Computed values

According to LDA, ZrGe5N8 (R-3m) has a volume per atom of 10.3 A^3/atom.

At the AM05 level, BaLaZn2Ge2 (P-3m1) shows a volume per atom of 24.4 A^3/atom.

According to r2SCAN, Li2NbBiO6 (R-3) has a volume per atom of 11.2 A^3/atom.

At the r2SCAN level, Zn2Cd2SeTe3 (Amm2) shows a volume per atom of 30.2 A^3/atom.